DFT results

Within r2SCAN+U, CsMnO12P4 (space group No. 4) is found to have a m*_DOS (electrons) of 14 mₑ, a conduction band effective density of states N_c at room temperature of 1.3e+21 cm^-3, an energy separation to the next conduction band of the same spin of 0.00 eV, an energy separation to the opposite-spin conduction band minimum of 2.06 eV, a hole effective mass m_p* of 11 mₑ and a hole density-of-states effective mass of 5.9 mₑ.

AgBr6RbSn2 (space group No. 146) was studied in r2SCAN+rVV10, where its m*_DOS (electrons) equals 3.6 mₑ, its conduction band effective density of states N_c at room temperature equals 1.7e+20 cm^-3, its gap to the next-higher conduction band equals 0.14 eV, its hole effective mass m_p* equals 0.45 mₑ, its hole density-of-states effective mass equals 0.43 mₑ and its effective DOS N_v (T = 300 K) equals 7.2e+18 cm^-3.

Nb3O24P6Zr (space group No. 146) was studied in r²SCAN, where its m*_DOS (electrons) equals 5.9 mₑ, its conduction band effective density of states N_c at room temperature equals 3.6e+20 cm^-3, its energy separation to the next conduction band of the same spin equals 0.02 eV, its energy separation to the opposite-spin conduction band minimum equals 0.14 eV, its hole effective mass m_p* equals 11 mₑ and its hole density-of-states effective mass equals 7.8 mₑ.

Within r²SCAN, GdLiNiSn (space group No. 216) is found to have a m*_DOS (electrons) of 4.2 mₑ, a conduction band effective density of states N_c at room temperature of 2.2e+20 cm^-3, an energy separation to the next conduction band of the same spin of 0.80 eV, a hole effective mass m_p* of 0.38 mₑ, a hole density-of-states effective mass of 1.6 mₑ and an effective DOS N_v (T = 300 K) of 5.3e+19 cm^-3.